Simulation summary

compound, functional, remark, result
WH2Cl3 + SiH4 → WH3Cl2 + SiH3Cl (gas-phase ligand exchange), ωB97M-V//ωB97X-D3(BJ), not checked against measurements; a structure keeps a stray imaginary mode; strong spin-orbit coupling is left out, "enthalpy of activation at 298 K (doublet pathway, from separated reactants) 53.1 kJ/mol"
Ti(CH3)Cl3 + AlCl3 → TiCl4 + Al(CH3)Cl2 (gas-phase ligand exchange), r²SCAN-D4//ωB97X-D3(BJ), not checked against measurements, "Δ‡H at 298 K (singlet PES, referenced to separated reactants) -2.8 kJ/mol"